Simulation summary

[rVV10] Sn2Te3 [R-3m, no. 166], tellurium-site selenium (SeTe) (3-fold site), on 1 of 21 sublattice sites: density of states within about 0.4 eV of the Fermi level = 0.571 states/eV per atom
[r²SCAN] Ge4Si7C [R3, no. 146], neutral vacancy on the silicon sublattice (VSi) (site 3 of 5), 24-atom supercell (remark: doubtful: the moment doesn't fit the electron count, so bands are partly filled on this k-mesh): net spin moment of the cell = 0.703 μB, largest spin moment on one atom = 0.222 μB
[GGA-PBEsol] cubic Nb3Sn, tin-site calcium (CaSn), on 1 of 8 sublattice sites: substitution energy = 3.53 eV
[PET-OMat-S (machine-learned potential)] TaFeIr6 [Pmma] (remark: not the ground state): volume = 14.6 Å³/atom
[GGA-PBEsol] Cs3CdCl5 [I4/mcm, no. 140], neutral vacancy on the cadmium sublattice (VCd), 36-atom supercell: calculated widest gap near the Fermi level = 2.374 eV, calculated gap between filled and empty levels = 0.940 eV
[r2SCAN+SOC] kotulskite (PdTe) [P63/mmc], Br substituting for Te, 1 in 24 (remark: doubtful): density of states within about 0.4 eV of the Fermi level = 0.450 states/eV per atom
[HSE] Cd2HgSSe2 [Cmc2_1, no. 36], (0 1 0) surface plane, 3.7-Å-thick slab: ionization energy = 6.04 eV
[AM05] Ba2Pt3 [Cmce, no. 64]: density of states within about 0.2 eV of the Fermi level = 0.318 states/eV per atom